First-principles data

## protonolysis reaction SiH(CH3)3(g) + PH3(g) → CH3Si(CH3)2PH2(g) + H2(g)
transition-state theory with Eckart tunneling on ωB97M-V//ωB97X-D3(BJ) results
remark: this method missed its lab check on rates
base-10 logarithm of the high-pressure-limit probability of reaction per collision at 100 °C: -39.4
base-10 logarithm of the high-pressure-limit probability of reaction per collision at 200 °C: -32.2
base-10 logarithm of the high-pressure-limit probability of reaction per collision at 300 °C: -27.3
base-10 logarithm of the high-pressure-limit probability of reaction per collision at 400 °C: -23.8

## Al(CH3)3 adsorbed on Al-terminated RuAl(100) precovered with 2.5 (EtCp) per nm², 1.61 nm² cell
optB88-vdW//rev-vdW-DF2 results
remark: the same calculation in rev-vdW-DF2 missed its lab check on clean surfaces; the clean surface's cell may differ in width; it binds differently on the clean surface
ΔΔE_ads vs. clean surface (positive = weaker binding): 0.60 eV